Simulation summary

When olivine Mg2GeO4 (at 300 K) is calculated with DFT (r2SCAN), the a-axis lattice thermal conductivity of a single 100 nm grain is 3.5 W/mK, the grain-interior phonon thermal conductivity parallel to b at 100 nm grain size is 6.4 W/mK and the c-axis lattice thermal conductivity of a single 100 nm grain is 6.4 W/mK.